Simulation summary

At the GGA-PBEsol level, a (0001)-oriented Zr$_{2}$InC MAX phase surface (space group P6$_{3}$/mmc) shows a surface energy of 1.7 J/m². At the r²SCAN level, monoclinic V$_{2}$O (space group P2$_{1}$/c) shows a calculated band gap of 0.0 eV. At the r²SCAN+rVV10 level, rhombohedral CsRb$_{2}$Ag$_{3}$Sb$_{2}$ (space group R$\bar{3}$m) shows a volume of 34 Å³ per atom. At the r²SCAN level, the (10-11) surface of AlB2-type HfB2 (space group P6/mmm) shows a surface energy of 3.0 J/m². According to r²SCAN+rVV10, without spin-orbit coupling, averaged at 300 K, over all directions, monoclinic silicon disulfide (space group P2$_{1}$/c) has a mean hole mass of 2.12 mₑ. According to r²SCAN, a (301)-oriented cubic Na$_{2}$Sr$_{2}$(O$_{2}$)$_{3}$ surface (space group I2$_{1}$3) (remark: may be polar) has a surface energy of 0.7 J/m². At the r²SCAN level, trigonal Mg$_{2}$HfGe$_{5}$Se$_{12}$ (space group P312) shows a calculated band gap of 0.8 eV. According to r²SCAN, orthorhombic zinc uranate (space group Pbcn) has a net moment of 0.0 μB per atom. At the r²SCAN level, a (132)-oriented orthorhombic BaMgCdTe$_{3}$ surface (space group Cmcm) shows a surface energy of 0.3 J/m². At the r²SCAN+rVV10, averaged at 300 K level, monoclinic TlIn$_{2}$(BO$_{3}$)$_{3}$ (space group C2/c) shows a mean hole mass of 1.84 mₑ. At the r²SCAN level, a (331)-oriented Heusler Rh$_{2}$MnSn surface (space group Fm$\bar{3}$m) shows a surface energy of 1.7 J/m². At the r²SCAN+rVV10 level, orthorhombic YScRh$_{2}$Te$_{2}$ (space group Pmn2$_{1}$) shows a net moment of 0.0 μB per atom. At the r²SCAN level, Mo4PdAu (space group Pmma) shows a calculated band gap of 0.0 eV. According to HSE, rhombohedral TlNb$_{3}$O$_{6}$ (space group R$\bar{3}$) has a calculated least direct gap of 0.89 eV. At the r²SCAN+rVV10 level, monoclinic K$_{4}$CuAgBi$_{2}$ (space group C2/m) (remark: with spin-orbit coupling) shows an energy above competing phases of 51 meV/atom. According to r²SCAN, a (102)-oriented tetragonal BeZnGe$_{2}$As$_{4}$ surface (space group I$\bar{4}$) has a surface energy of 0.8 J/m². According to r²SCAN, triclinic ordered Cu$_{2}$Se$_{0.375}$S$_{0.625}$ (space group P1) has a calculated band gap of 0.0 eV. According to HSE, orthorhombic Mg$_{4}$TiN$_{4}$ (space group Cmcm) has a calculated least direct gap of 3.12 eV. At the r²SCAN level, the hydrogen interstitial (H$_\text{i}$) in hexagonal Pt$_{4}$Sn$_{5}$ (space group P6$_{3}$/mmc) shows a binding energy of one added H atom of -0.82 eV, a volume that one added H atom takes up of 6.9 Å³ and a change of the cell's net moment with one H atom added of 0.00 μB. According to r²SCAN+rVV10, monoclinic KNaMgSnSe$_{4}$ (space group C2/c) has a volume of 29 Å³ per atom. At the r²SCAN level, orthorhombic Tl$_{2}$Ga$_{2}$Se$_{3}$S (space group Aea2) shows an energy of formation of -0.7 eV per atom. According to r²SCAN, tetragonal TiPt$_{2}$Zn (space group I4/mmm) has an energy of formation of -0.9 eV per atom. According to r²SCAN, a (112)-oriented orthorhombic ZrNiSi surface (space group Pnma) (spin-paired calculation) has a work function of 4.1 eV. At the r²SCAN level, orthorhombic TiMoGa$_{2}$Ge$_{2}$ (space group F222) shows a net moment of 0.0 μB per atom.